First-principles data

[r²SCAN] P_Al substitution at the Σ3 (111)[11̄0] STGB in CsCl-type NiAl, 7.04 solutes per nm² of boundary: shortest P-Ni distance = 2.30 Å, shortest P-Al distance = 2.81 Å, Bader charge of the P solute = -0.64 e, expansion normal to the boundary, relative to the clean one = 0.09 Å